Simulation summary

Crystal	System	Method	Result
second intermediate in the aqueous cleavage of the Si-O bond of SiF3-OTi(OH)3 (a cluster model of a silicate of Ti) by HF2⁻	3 further explicit waters, etchant at 1 mol/L, associative path; at this point: adduct	B3LYP-D4/C-PCM	Si–O distance to the leaving group 1.777 Å
the first intermediate in the aqueous cleavage of the Si-O bond of Si(CH3)(OH)2-OSi(OH)3 (a cluster model of a low-k organosilicate) by HF2⁻	3 further explicit waters, etchant at 1 mol/L, associative path; at this point: adduct	B3LYP-D4/C-PCM	Si–O distance to the leaving group 1.850 Å; angle between the newly bound group and the leaving group at the reaction center 174 °
TS1 of the acid hydrolysis, with H₃O⁺ in aqueous solution, of the Si-O bond linking Si(OH)₃ and OSiH₃ in a SiO₂ cluster model	6 further explicit waters, etchant at 1 mol/L, associative path; at this point: Si-O forms	B3LYP-D4/C-PCM	Si–O distance to the leaving group 1.662 Å; abs(ν_imag) 133 cm⁻¹; forming Si–O bond distance 2.303 Å; angle θ between the incipient bond and the bond to the leaving group (LG) 177 °
third transition state in the aqueous cleavage of the Si-O bond of SiF3-OSn(OH)3 (a cluster model of a silicate of Sn) by F⁻	3 further explicit waters, etchant at 1 mol/L, associative path; at this point: Si-O forms	B3LYP-D4/C-PCM	Si–O distance to the leaving group 1.711 Å; abs(ν_imag) 89 cm⁻¹; forming Si–O bond distance 2.995 Å; angle θ between the incipient bond and the bond to the leaving group (LG) 73 °